Computed values

Formula, System, Method, Remark, Result
α-cristobalite SiO2(101) with 4.9 single silanols per nm², "Si atom (in a molecule with no bond to the surface; bonded to H and 3 N) of intact adsorbed SiH(NMe2)3, coverage 0.61 per nm²", r2SCAN on r2SCAN+rVV10 geometries, -, "ground-state QTAIM charge of Si 2.96 e; Bader charge on Si in the core-hole state, including the charge of the hole 2.73 e; core-hole-induced increase in the adsorbate's Bader electron count (overestimates CT) 0.07"
F-capped Si(111) with F bonded 1:1 to the top-layer Si atoms, surface Si atom (bonded to 4 Si; 2.4 Å below the surface's top heavy atom; one of 9 alike), r2SCAN on r2SCAN+rVV10 geometries, an idealized termination, "ground-state QTAIM charge of Si 0.09 e; Bader charge on Si in the core-hole state, including the charge of the hole -1.56 e"